Computed values

formula  symmetry  theory  result
HgKSbTe₃  Cmc2₁  r²SCAN+rVV10  energy of formation -0.5 eV per atom
SnInLaCa  Pmmm  r2SCAN  electrons per atom (filled shells, La 5d) 2.4; band centre from the Fermi level (filled shells, La 5d) -2.03 eV; electrons per atom (filled shells, La 4f) 0.2; band centre from the Fermi level (filled shells, La 4f) -1.09 eV; electrons per atom (filled shells, In 5s) 1.4; band centre from the Fermi level (filled shells, In 5s) -5.30 eV
CrAuS₂  R3m  r2SCAN  mean electron mass 0.70 electron masses
Tl₂RbF₃  Pmc2₁  r²SCAN+rVV10  mean Bader basin volume (Rb) 23.6 Å³; mean Bader basin volume (Tl) 27.5 Å³; mean Bader basin volume (F) 15.5 Å³
C₅H₈LiNO₄  P2₁2₁2₁  r²SCAN+rVV10  mean Bader basin volume (Li) 3.0 Å³; mean Bader basin volume (C) 7.0 Å³; mean Bader basin volume (O) 17.3 Å³; mean Bader basin volume (N) 14.0 Å³; mean Bader basin volume (H) 4.6 Å³
PuNaBr₄  C2/m  r²SCAN+rVV10  mean Bader charge (Na) 0.88 e; mean Bader charge (Pu) 1.91 e; mean Bader charge (Br) -0.70 e
HgHo₂O₄  C2/m  r2SCAN  distance to the next valence band 0.03 eV
PbNaFr₂F₆  Fm-3m  r2SCAN  largest spin moment within a sphere 0.17 μB
V₂TiN  P4/nmm  r2SCAN  elastic constant (C11) 365 GPa; elastic constant (C12) 153 GPa; elastic constant (C13) 124 GPa; elastic constant (C33) 290 GPa; elastic constant (C44) 74.4 GPa; elastic constant (C66) 128 GPa
AlAgS₂  Pna2₁  r2SCAN  electron density of states mass 0.25 m_e; effective density of conduction states at 300 K 3.1e+18 per cm³; distance to the next conduction band 1.18 eV; hole mass 2.5 m_e; hole density of states mass 7.3 m_e; effective density of valence states at 300 K 5e+20 per cm³
Au₄Ba₃Sb₄  C2/m  r²SCAN+rVV10  absorption of a small sphere in water (400 to 700 nm) 16 μm²/μm³; absorption of a small sphere in water (700 to 1350 nm) 4.7 μm²/μm³
Zn₂IrMg₃Y₃  P-62m  r2SCAN  mean Bader basin volume (Y) 18.2 Å³; mean Bader basin volume (Mg) 8.1 Å³; mean Bader basin volume (Ir) 47.5 Å³; mean Bader basin volume (Zn) 36.7 Å³
CoMg₁₃  C2/m  r2SCAN  field gradient Vzz (Co) -1.30 ×10²¹ V/m²; field gradient's asymmetry (Co) 0.55; quadrupole coupling size (Co) 13.2 MHz; highest NQR line (Co) 2.74 MHz
SnAs₂O₇  P2₁/c  r2SCAN  mean electron mass 0.49 electron masses
Cu4Au4Al3  I4/mmm  r2SCAN  mean Bader basin volume (Cu) 12.7 Å³; mean Bader basin volume (Au) 22.1 Å³; mean Bader basin volume (Al) 6.4 Å³
Pt₂SeS  P-4m2  r2SCAN  bulk over shear modulus 4.38; longitudinal sound speed 4.04 km/s; transverse sound speed 1.69 km/s; mean sound speed 1.91 km/s; Debye temperature 209 K; minimum lattice thermal conductivity 0.56 W/(m K)